With GGA-PBE, we obtain for CrB-type NdGa ((010) biaxial strain, ε∥ = +2%, ε⊥ = 0) a D(E) averaged from about 0.2 eV below to about 0.2 eV above EF of 2.483 states/eV per atom, an average vF of 1.118 10⁵ m/s, a spin polarization near the Fermi level of 52.83 %, a largest single-site spin moment (m_max) of 3.155 Bohr magnetons, an energy difference ΔE with respect to the unstrained lattice of 5.306 meV per atom and an avg. in-plane stress (+ = tension) of 1.687 GPa.

With GGA-PBE, we obtain for Pb2ZnSeTe2 (space group P-3m1) (remark: doubtful) a D(E) averaged from about 0.2 eV below to about 0.2 eV above EF of 0.031 states/eV per atom.

With GGA-PBE, we obtain for B2 IrAl (remark: doubtful) a D(E) averaged from about 0.2 eV below to about 0.2 eV above EF of 0.286 states/eV per atom.

Calculations on BiRuO3 (space group R3c) ((0001) biaxial strain, ε∥ = +3%, ε⊥ = 0) with GGA-PBE yield a D(E) averaged from about 0.2 eV below to about 0.2 eV above EF of 0.757 states/eV per atom, an energy difference ΔE with respect to the unstrained lattice of 27.97 meV per atom and an avg. in-plane stress (+ = tension) of 11.61 GPa.